DFT results

HCO adsorbed on Ir(111) precovered with 2.9 CH2CHCH2 per nm², 1.03 nm² cell | r2SCAN+rVV10//rev-vdW-DF2 (remark: the same calculation in rev-vdW-DF2 missed its lab check on clean surfaces) | formation energy (against CH4(g), H2O(g) and H2(g)): 1.23 eV | change in adsorption energy from the clean surface (positive if weaker): 0.04 eV
H<sub>2</sub>* + Cl* → HCl* + H* on the silicon-terminated (110) surface of Mo<sub>5</sub>Si<sub>3</sub> | r2SCAN+rVV10//rev-vdW-DF2 (remark: not checked against measurements) | reaction energy (each species adsorbed separately): 0.88 eV
a-SiO<sub>2</sub> with OH coverage of 4.1 nm⁻², O atom (in C3H7O2V; bonded to V) of the adsorbed product of the step O-H* + O-VO(OiPr)2* → (O)2VO(OiPr)* + iPrOH (earlier: VO(OiPr)3 binds at O-H and loses OiPr as iPrOH), surface coverage 0.69 nm⁻² | r2SCAN+rVV10 (remark: one small patch, and a learned potential made the glass; the surface is metastable, as it has a lower form; the product may have lower forms) | bond length O-V: 1.57 Å | height above the adsorbate-free surface's top heavy atom: 1.9 Å
pristine platinum (111) substrate, Br atom (bonded to 3 Pt of the surface) of reacted HBr (split into Br (on Pt) and H (on Pt)), surface coverage 0.94 nm⁻² | r2SCAN ΔSCF on r2SCAN+rVV10 geometries (remark: not checked against measurements; other products may be lower) | core-level Br 3d5/2 binding-energy shift (relative to Br bonded to H in gaseous HBr, after adding the adsorbate-free surface's work function): -2.64 eV | initial-state part of the Br 3d5/2 shift (relative to Br bonded to H in gaseous HBr, after adding the adsorbate-free surface's work function): 1.79 eV | final-state (screening) part of the Br 3d5/2 shift (relative to Br bonded to H in gaseous HBr, after adding the adsorbate-free surface's work function): -4.43 eV